Within LDA, MgHg2Te3 in Cmc21 is found to have a mean atomic volume of 33.6 A^3/atom.

Within r2SCAN, CaZnOSe in #186 (remark: without LO-TO splitting) is found to have a maximum zone-center phonon frequency (no LO-TO splitting) of 606 cm^-1.